DFT results

formula  system  theory  remark  result
aqueous-phase reaction between H2O and SiH2(OH)(SnH3) forming SiH2(OH)2 and SnH4  undissociated molecules at 1 mol/L in pure water, no explicit solvent  DLPNO-CCSD(T)/CBS//B3LYP-D4 plus ωB97M-V/SMD solvation  checked against only a few measurements  Gibbs energy of reaction at 25 °C -92.1 kJ/mol
the aqueous reaction H3PO4 + SiH2(OH)(OSiH3) → P(O)(OH)2(OSiH2OH) + SiH3(OH)  undissociated molecules at 1 mol/L in pure water, no explicit solvent  ωB97M-V/SMD//B3LYP-D4  checked against only a few measurements  Gibbs energy of reaction at 25 °C 10.3 kJ/mol; electronic energy of reaction 5.9 kJ/mol
aqueous-phase reaction between HF and SiF(OH)2(SiH3) forming SiF2(OH)2 and SiH4  undissociated molecules at 1 mol/L in pure water, no explicit solvent  ωB97M-V/C-PCM//B3LYP-D4  checked against only a few measurements  Gibbs energy of reaction at 25 °C -158.4 kJ/mol
reaction H2O + [Ga(OH)3(NH2)]⁻ → NH3 + [Ga(OH)4]⁻ in aqueous solution  undissociated molecules at 1 mol/L in pure water, no explicit solvent  r2SCAN-D4/SMD//B3LYP-D4  checked against only a few measurements  Gibbs energy of reaction at 25 °C -52.5 kJ/mol